First-principles data

crystal & system & theory & remark & result \\
\hline
added oxygen atom in amorphous Zr$_{41}$Si$_{11}$N$_{48}$ & mean over cells, without zero-point energy & r2SCAN & not checked against measurements; a most stable site has a host atom moved to another place, and a lower one may have been missed; the glass itself settled at a site, which makes this unsure; a site's energy may be too low, if the glass itself settled; a learned potential made the glass & solution energy E$_{sol}$ at the lowest-energy site (per atom, referenced to triplet O$_2$ gas) -5.24 eV \\
amorphous indium gallium zinc oxide with an atomic ratio of In:Ga:Zn = 2:1:3 & O atom (bonded to 2 In and 2 Zn at 1.95 to 2.24 Å), defect-free, quenched sample 3 & r2SCAN & such values missed their lab check; a learned potential made the glass & ¹⁷O C_Q 2.21 MHz; asymmetry parameter η of the electric field gradient tensor 0.45 \\